Computed values

- TiP2O6F2 (P-3): r²SCAN with spin–orbit coupling valence-band spin splitting 0.00 meV, linear spin-splitting coefficient for holes 0.00 eV Å, magnitude of the conduction-band spin splitting 0.00 meV, spin-splitting coefficient α_CB 0.00 eV Å
- CdSbO₂Cl (P2₁/m): DFT (r2SCAN) electron m* at 6° relative to the a axis 0.54 m₀, electron effective mass along the b axis 0.90 m₀, effective mass of electrons at an angle of 6° to the normal of the ab plane 1.0 m₀
- La₃YbO₄Se₃ (Amm2): DFT (r2SCAN) electron effective mass along the b axis 5.8 m₀
- Lu₂HfIr₃ (P4/mmm): DFT (r2SCAN) ρλ product along the least favorable axis 30.4 ×10⁻¹⁶ Ω m²
- Y₂Zn₂In₃ (Cmcm): DFT (r2SCAN) occupation n_4d per Y atom 2.1, occupied Y 4d band center relative to the Fermi level -1.91 eV, occupation n_3d per Zn atom 10, occupied Zn 3d band center relative to the Fermi level -7.72 eV, occupation n_5s per In atom 1.2, occupied In 5s band center relative to the Fermi level -6.13 eV
- C₃H₁₁MnNO₈P₂ (P1̄): r²SCAN+U+rVV10 electron effective mass along an axis tilted 25 degrees from [11̄0] 0.75 m₀, effective mass of electrons at an angle of 4° to the normal of the ab plane 0.92 m₀, electron effective mass along an axis tilted 2 degrees from [110] 1.7 m₀
- sodium aluminum tungstate (C2/c): DFT (r2SCAN) slope of E_g versus pressure -0.7 meV/GPa, theoretical ∂E_g/∂(ln V) 0.03 eV, bulk modulus B 35.7 GPa
- Y3Mg7Pt4 (C2/m): DFT (r2SCAN) average Bader charge of Y 1.67 e, average Bader charge of Mg 1.32 e, average Bader charge of Pt -3.55 e
- Rb2TlSb2 (C2/m): r²SCAN+rVV10 ΔE_f -0.4 eV per atom
- CrTiVSe₄ (Cm): DFT (r2SCAN) energy offset ΔE to the next same-spin valence band 0.30 eV
- Y₂FeO₅ (Pnma): r²SCAN+U local magnetic moment on Fe 3.28 μB
- Cu4Au3Ga2 (C2/m): DFT (r2SCAN) ε_2 at 0.5 eV excluding the intraband (Drude) term 87, ε_2 at 0.75 eV excluding the intraband (Drude) term 52, ε_2 at 1 eV excluding the intraband (Drude) term 30, ε_2 at 1.25 eV excluding the intraband (Drude) term 20, ε_2 at 1.5 eV excluding the intraband (Drude) term 15, ε_2 at 2 eV excluding the intraband (Drude) term 9.7